Calculated properties

Crystal  Symmetry  System  Method  Longitudinal wave velocity of the polycrystalline aggregate [km s⁻¹]  v$_{t}$ (polycrystal) [km s⁻¹]  Elastic Debye temperature θ$_{D}$ [K]  expt.
zinc-blende BP  F-43m  +3% biaxial strain in the (001) plane  DFT (PBEsol)  10.95  7.277  1033  unstrained BP (F-43m): Debye temperature = 985 K